Task: estimate the ωB97M-V/SMD//B3LYP-D4 result for the first transition state in the aqueous cleavage of the Ti-N bond of Ti(OOH)(OH)2-NHTi(OH)3 (a cluster model of titanium nitride in peroxide) by HCl (3 further explicit waters, etchant at 1 mol/L, its parts already together, a path on which the metal first binds the new group; at this point: Ti-Cl forms).
Answer: Ti(central)–N(leaving) Wiberg index 0.61 and Wiberg bond order (WBO) of the forming titanium–chlorine bond 0.20